[HSE06@PBE] (110)-oriented Pb5Se3Te2 surface (space group #12), 8.3 Å thick layer: electron affinity = 3.56 eV
[PBE+D3(BJ)] GaP (gallium(III) phosphide), (110) face, 7.7 Å thick layer: electron affinity = 4.12 eV; vs measured: electron affinity 3.45 eV (single crystal, (110) face, cleaved surface, approximate preliminary value, photoemission)
[AM05] (010)-oriented Ge3Si2Sn surface (space group #44), 12.1 Å thick hydrogen-passivated film: electron affinity = 3.32 eV
[HSE06 hybrid DFT] MoS2 (molybdenum disulphide), sheet, +1.2% in-plane biaxial strain: electron affinity = 4.20 eV
[DFT (PBE)] (010)-oriented calcium acetylide-II surface (space group #15), 4.1 Å thick layer: electron affinity = 2.47 eV
[DFT (PBE)] (111)-oriented vacancy-ordered double perovskite cesium hexaiodostannate surface, 13.3 Å thick layer: electron affinity = 5.41 eV
[DFT (PBE)] (10-10)-oriented wurtzite germanium carbide surface (space group #186), 11.3 Å thick hydrogen-passivated film: electron affinity = 1.80 eV
[HSE06 hybrid DFT] InN3ScY, (010) film, film thickness ~7 Å, plane indexed on the ordered lattice, Ga replacing the outermost Y atoms: electron affinity = 3.88 eV
[HSE06@PBE] (11-20)-oriented BiO3Y surface (space group #156), 7.5 Å thick layer: electron affinity = 1.47 eV
[DFT-LDA] (100)-oriented SiSn surface (space group #51), 4.2 Å thick hydrogen-passivated film: electron affinity = 3.24 eV
[HSE06@PBE] wurtzite GaAs (space group P63mc), (10-10) surface, 10.4 Å film: electron affinity = 3.58 eV; vs measured: GaAs (cubic, F-43m): electron affinity 4.07 eV
[DFT (PBEsol)] (11-20)-oriented CGeSn2 surface (space group #160), 3.9 Å thick layer: electron affinity = 4.09 eV